[HSE06+D3(BJ)] VReSe4 in Cm, at 4 GPa: calculated band gap = 0.00 eV
[DFT-HSE06] lanthanum yttrium oxide in R-3, +0.75% biaxial strain in the (11-20) plane: conduction-band effective mass = 0.54 m₀